formula; symmetry; method; result
Sc2Hf3NbN6; C2/m; DFT (r2SCAN); "interband contribution to ε2 at 3 eV 1.6; interband contribution to ε2 at 5 eV 5.4"
Ba3AgAl4; Pmmn; DFT (r2SCAN); "interband contribution to ε2 at 0.5 eV 27; interband contribution to ε2 at 0.75 eV 23; interband contribution to ε2 at 1 eV 27; interband contribution to ε2 at 1.25 eV 25; interband contribution to ε2 at 1.5 eV 20; interband contribution to ε2 at 2 eV 17"